DFT results

According to r²SCAN with the gap of HSE06, with independent particles, TmGeO (R-3m) has a film's extinction coefficient k at 365 nm of 1.31 and a film's refractive index n at 365 nm of 3.83.
According to r²SCAN, with independent particles, Sc3SiN2 (P63/mmc) has a film's extinction coefficient k at 365 nm of 1.74 and a film's refractive index n at 365 nm of 2.09.